Calculations on gaseous SbH2(NEtMe) (name: (ethylmethylamido)dihydridoantimony) with binary-encounter-Bethe (BEB) theory on G0W0 levels//ωB97X-D3(BJ) (remark: this method missed its lab check) yield a peak total electron-impact ionization cross section of 17.1 Å².
Calculations on gaseous BH2(SiMe3) (name: (trimethylsilyl)borane) with binary-encounter-Bethe (BEB) theory on G0W0 levels//ωB97X-D3(BJ) (remark: this method missed its lab check) yield a peak total electron-impact ionization cross section of 16.3 Å².
With binary-encounter-Bethe (BEB) theory on Hartree-Fock orbitals with an ωB97M-V threshold, we obtain for gaseous Si(vinyl)F (name: fluoro(vinyl)silicon) (remark: this method missed its lab check) a peak total electron-impact ionization cross section of 8.68 Å².
With binary-encounter-Bethe (BEB) theory on Hartree-Fock orbitals with an ωB97M-V threshold, we obtain for gaseous TeF5 (name: tellurium pentafluoride) (remark: this method missed its lab check) a peak total electron-impact ionization cross section of 7.56 Å².
Calculations on gaseous Mg(vinyl)2 (name: divinylmagnesium) with binary-encounter-Bethe (BEB) theory on G0W0 levels//ωB97X-D3(BJ) (remark: this method missed its lab check) yield a peak total electron-impact ionization cross section of 14.0 Å².
Calculations on gaseous Hf(MeCp)2Me (name: methylbis(methylcyclopentadienyl)hafnium) with binary-encounter-Bethe (BEB) theory on G0W0 levels//ωB97X-D3(BJ) (remark: not checked against measurements) yield a peak total electron-impact ionization cross section of 40.0 Å² and an electron energy at the peak of the ionization cross section of 68 eV.
Calculations on gaseous Ru(allyl)Br (name: (allyl)bromoruthenium) with binary-encounter-Bethe (BEB) theory on G0W0 levels//ωB97X-D3(BJ) (remark: not checked against measurements) yield a peak total electron-impact ionization cross section of 18.9 Å² and an electron energy at the peak of the ionization cross section of 68 eV.
With binary-encounter-Bethe (BEB) theory on Hartree-Fock orbitals with an ωB97M-V threshold, we obtain for gaseous PMe2(OtBu) (name: (tert-butoxy)dimethylphosphine) (remark: this method missed its lab check) a peak total electron-impact ionization cross section of 21.0 Å².